1. HfTaAg in P4/nmm, No. 129: WC density of states within about 0.2 eV of the Fermi energy 0.835 states/eV per atom
2. ZrC in P6/mmm, No. 191: DFT-LDA density of states within about 0.2 eV of the Fermi energy 0.483 states/eV per atom
3. tetragonal Mn$_3$Ga: optB88-vdW density of states within about 0.2 eV of the Fermi energy 0.805 states/eV per atom, Fermi-surface average of v$_F$ 2.817 10⁵ m/s, spin polarisation in the vicinity of the Fermi level -54.89 %, max. atomic spin moment m$_s$ 2.914 μ_B [experimental value: ordered moment 3.29 μB (D0_22, for Mn, 2b site, total magnitude, tilted 21 deg from c-axis, neutron diffraction)]
4. CdZrNi2 in P4/mmm: hybrid DFT (HSE06) density of states within about 0.2 eV of the Fermi energy 0.540 states/eV per atom, Fermi-surface average of v$_F$ 5.108 10⁵ m/s, shear modulus (VRH average) 41.08 GPa, Young's modulus E in the Hill approximation 109.6 GPa, single-crystal elastic constant C11 157.6 GPa, single-crystal elastic constant C12 114.3 GPa
5. CsCl-type MnPd, shear strain of +1.8% between the [110] and [001] directions: DFT (PBEsol) (remark: not the ground state) density of states within about 0.2 eV of the Fermi energy 0.585 states/eV per atom, spin polarisation in the vicinity of the Fermi level -54.94 %, max. atomic spin moment m$_s$ 3.942 μ_B, energy relative to the unstrained structure 1.403 meV per atom, shearing stress (τ) 1.704 GPa [experimental value: unstrained MnPd (CuAuI type, P4/mmm): ordered moment 4.4 μB (for Mn, 298 K, neutron diffraction)]
6. AgCuCl6 in R-3: PBEsol+SOC density of states within about 0.2 eV of the Fermi energy 0.877 states/eV per atom
7. LaY$_2$TiO in P4/mmm, No. 123, in the LaY$_2$ZrO lattice: DFT-LDA density of states within about 0.2 eV of the Fermi energy 1.170 states/eV per atom, max. atomic spin moment m$_s$ 0.000 μ_B
8. Sr2AuSb in P4/mmm: DFT (PBEsol) density of states within about 0.2 eV of the Fermi energy 0.300 states/eV per atom, Fermi-surface average of v$_F$ 6.510 10⁵ m/s, shear modulus (VRH average) 22.57 GPa, Young's modulus E in the Hill approximation 57.46 GPa, energy relative to the Fm$\bar{3}$m phase 76.57 meV per atom, Voigt-Reuss-Hill Poisson ratio ν$_{VRH}$ 0.273